DFT results

[r²SCAN] copper(I) nitride (Cu3N) [Pm-3m, #221], Mn_Cu, on 1 of 24 sublattice sites (remark: doubtful: the moment doesn't fit the electron count, so bands are partly filled on this k-mesh): net spin moment of the cell = 4.524 μB, largest spin moment on one atom = 3.553 μB
[r2SCAN+rVV10] Ni5Cu7 [C2/m], Pt substituting for Ni (next to 10 Cu and 2 Ni), 1 in 15 (remark: doubtful): net spin moment of the cell = 5.311 μB
[BLYP] CaNb2O6 [C2/m], neutral Ca vacancy, 36-atom cell: net spin moment of the cell = 1.999 μB, largest spin moment on one atom = 0.209 μB
[MGGAC] In8P5As3 [P3m1, #156], V_In (q = 0) (site 6 of 8), 48-atom simulation cell (remark: doubtful: the moment doesn't fit the electron count, so bands are partly filled on this k-mesh): net spin moment of the cell = 2.329 μB, largest spin moment on one atom = 0.260 μB